First-principles data

PaBr4 (protactinium tetrabromide) (space group I41/amd) by r2SCAN+rVV10 => Pugh ratio (K/G) 1.86, longitudinal elastic wave velocity (vl) 3.24 km s⁻¹, transverse sound velocity 1.81 km s⁻¹, average acoustic velocity 2.02 km s⁻¹, characteristic Debye temperature Θ 191 K, minimum lattice thermal conductivity 0.39 W m⁻¹ K⁻¹
BaAuF6 (space group P-1) by DFT-r2SCAN => Pugh ratio (K/G) 1.81, longitudinal elastic wave velocity (vl) 3.37 km s⁻¹, transverse sound velocity 1.90 km s⁻¹, average acoustic velocity 2.11 km s⁻¹, characteristic Debye temperature Θ 257 K, minimum lattice thermal conductivity 0.67 W m⁻¹ K⁻¹
Hf6RuIn2 (space group P-62m) by DFT-r2SCAN (remark: metallic, and in good metals electrons carry most of the heat) => Pugh ratio (K/G) 2.45, longitudinal elastic wave velocity (vl) 3.84 km s⁻¹, transverse sound velocity 1.98 km s⁻¹, average acoustic velocity 2.21 km s⁻¹, characteristic Debye temperature Θ 238 K, minimum lattice thermal conductivity 0.57 W m⁻¹ K⁻¹
AuSnNb2S4 (space group P-3m1) by DFT-r2SCAN (remark: metallic, and in good metals electrons carry most of the heat) => Pugh ratio (K/G) 2.39, longitudinal elastic wave velocity (vl) 4.56 km s⁻¹, transverse sound velocity 2.36 km s⁻¹, average acoustic velocity 2.65 km s⁻¹, characteristic Debye temperature Θ 290 K, minimum lattice thermal conductivity 0.70 W m⁻¹ K⁻¹
NiCu3Al4 (space group P4/mmm) by DFT-r2SCAN (remark: metallic, and in good metals electrons carry most of the heat) => Pugh ratio (K/G) 2.79, longitudinal elastic wave velocity (vl) 6.08 km s⁻¹, transverse sound velocity 3.00 km s⁻¹, average acoustic velocity 3.36 km s⁻¹, characteristic Debye temperature Θ 431 K, minimum lattice thermal conductivity 1.2 W m⁻¹ K⁻¹
SrPdIrO6 (space group P-31c) by DFT-r2SCAN => Pugh ratio (K/G) 2.46, longitudinal elastic wave velocity (vl) 4.98 km s⁻¹, transverse sound velocity 2.56 km s⁻¹, average acoustic velocity 2.86 km s⁻¹, characteristic Debye temperature Θ 354 K, minimum lattice thermal conductivity 0.97 W m⁻¹ K⁻¹
C10H8N14Zn (space group P-1) by r2SCAN+rVV10 => Pugh ratio (K/G) 2.46, longitudinal elastic wave velocity (vl) 3.71 km s⁻¹, transverse sound velocity 1.90 km s⁻¹, average acoustic velocity 2.13 km s⁻¹, characteristic Debye temperature Θ 287 K, minimum lattice thermal conductivity 0.86 W m⁻¹ K⁻¹
ordered SrAg2Ga0.5Al1.5 (space group P-4m2) by DFT-r2SCAN (remark: metallic, and in good metals electrons carry most of the heat) => Pugh ratio (K/G) 2.79, longitudinal elastic wave velocity (vl) 4.00 km s⁻¹, transverse sound velocity 1.97 km s⁻¹, average acoustic velocity 2.21 km s⁻¹, characteristic Debye temperature Θ 235 K, minimum lattice thermal conductivity 0.56 W m⁻¹ K⁻¹
Ca4PdPt2 (space group R-3m) by DFT-r2SCAN (remark: metallic, and in good metals electrons carry most of the heat) => Pugh ratio (K/G) 2.19, longitudinal elastic wave velocity (vl) 3.74 km s⁻¹, transverse sound velocity 1.99 km s⁻¹, average acoustic velocity 2.23 km s⁻¹, characteristic Debye temperature Θ 230 K, minimum lattice thermal conductivity 0.52 W m⁻¹ K⁻¹
ScFe6Ge6 (space group P6/mmm) by DFT-r2SCAN (remark: metallic, and in good metals electrons carry most of the heat) => Pugh ratio (K/G) 1.54, longitudinal elastic wave velocity (vl) 5.75 km s⁻¹, transverse sound velocity 3.39 km s⁻¹, average acoustic velocity 3.76 km s⁻¹, characteristic Debye temperature Θ 466 K, minimum lattice thermal conductivity 1.2 W m⁻¹ K⁻¹
TaCu (space group P4/nmm) by DFT-r2SCAN (remark: metallic, and in good metals electrons carry most of the heat) => Pugh ratio (K/G) 4.74, longitudinal elastic wave velocity (vl) 4.18 km s⁻¹, transverse sound velocity 1.70 km s⁻¹, average acoustic velocity 1.92 km s⁻¹, characteristic Debye temperature Θ 233 K, minimum lattice thermal conductivity 0.70 W m⁻¹ K⁻¹
La2ScS3 (space group P-3m1) by DFT-r2SCAN (remark: metallic, and in good metals electrons carry most of the heat) => Pugh ratio (K/G) 2.03, longitudinal elastic wave velocity (vl) 5.37 km s⁻¹, transverse sound velocity 2.93 km s⁻¹, average acoustic velocity 3.27 km s⁻¹, characteristic Debye temperature Θ 343 K, minimum lattice thermal conductivity 0.78 W m⁻¹ K⁻¹